Simulation summary

| formula | space group | system | theory | remark | result |
|---|---|---|---|---|---|
| Sn2SiSSe5 | P3m1 | on the lattice of Sn2GeSSe5 | DFT-HSE06 | - | calculated smallest direct gap 1.292 eV |
| orthorhombic RhCoPtAl | Pmmm | ↑↑ spin arrangement | DFT-PBEsol | doubtful | largest spin moment on one atom 0.848 μB |
| TiSeTe | P21/m | - | rev-vdW-DF2 | - | density of states within about 0.2 eV of the Fermi level 0.419 states/eV per atom |
| Ca2LaInSi | I4mm | -1.5% biaxial strain in the (001) plane | DFT-r2SCAN | - | calculated band gap 0.00 eV |
| monoclinic RuNi$_{2}$Cu$_{3}$ | Pm | ε$_{biax}$ = +1% in the (010) plane | DFT-r2SCAN | - | density of states within about 0.2 eV of the Fermi level 1.019 states/eV per atom; energy relative to the unstrained cell 2.767 meV/atom; mean in-plane stress, positive in tension 3.708 GPa |
| Ne | Fm-3m | - | HISS | doubtful | hole mass (harmonic mean over directions) 5.740 m_e |
| tetragonal NbW$_{7}$ | P4/mmm | under an applied pressure of 12 GPa | GFN1-xTB (tight binding) | - | volume 16.1 Å³/atom |
| trigonal NaFeAlH$_{6}$ | P312 | under biaxial strain of +1.5% in the (0001) plane, other dimensions fixed | DFT-HSE06 | doubtful | hole mass (harmonic mean over directions) 7.323 m_e |
| orthorhombic PtSeO$_{4}$ | Cmcm | under an applied pressure of 7.5 GPa | DFT-PBEsol | doubtful | hole mass (harmonic mean over directions) 1.733 m_e |
| In2NbVO8 | P2 | - | DFT-PBEsol | doubtful | hole mass (harmonic mean over directions) 1.264 m_e |
| tetragonal Pt$_{5}$Ni$_{3}$ | I$\bar{4}$m2 | - | rev-vdW-DF2 | doubtful: it includes the strain energy of another functional's geometry | formation energy -0.05 eV/atom |
| tetragonal In$_{4}$AsSb$_{3}$ | I$\bar{4}$2m | - | DFT-PBEsol | - | bulk modulus 47 GPa |
| B6PAs3Sb2 | P3m1 | - | DFT-r2SCAN | - | transverse speed of sound in a polycrystal 4.729 km/s; elastic Debye temperature 629.4 K |
| monoclinic LaY$_{2}$Co$_{4}$Ga$_{2}$ | C2/m | under uniaxial strain of +1.5% in the [001] direction | DFT-r2SCAN | - | longest distance from La to its first shell of neighbours 2.679 Å |
| hexagonal CsYO$_{2}$ | P6$_{3}$/mmc | under an applied pressure of 10 GPa | r2SCANh | - | calculated band gap 4.17 eV |
| trigonal BaRuPtO$_{6}$ | P$\bar{3}$1m | - | SevenNet-l3i5 (machine-learned potential) | - | volume 15.4 Å³/atom |